First-principles data

r2SCAN on HSE06 geometries run on indium phosphide, C_P-P_In complex, charge 0, spin 1/2, about Cs symmetry, nucleus: In with 4 P at 2.56 to 2.57 Å, 6.57 Å from the atom with the most spin (remark: the isotropic part lacks core polarization; in a test radical the isotropic part was over 25% off the all-electron value) finished: A_iso(¹¹⁵In) = 92.4 MHz, anisotropic ¹¹⁵In hyperfine interaction constant b (A∥ = a + 2b) = 3.13 MHz
PBEsol on HSE06 geometries run on bixbyite indium oxide (space group Ia-3), Mo_In-V_In complex, charge +1, spin 1/2, on the In site with 6 O at a mean 2.18 Å and the In site with 6 O at a mean 2.19 Å, about C1 symmetry, nucleus: In with 6 O at 2.11 to 2.27 Å, 2.22 Å from the atom with the most spin (remark: this charge is never the stable one; the isotropic part lacks core polarization) finished: A_iso(¹¹⁵In) = -93.6 MHz, anisotropic ¹¹⁵In hyperfine interaction constant b (A∥ = a + 2b) = -2.37 MHz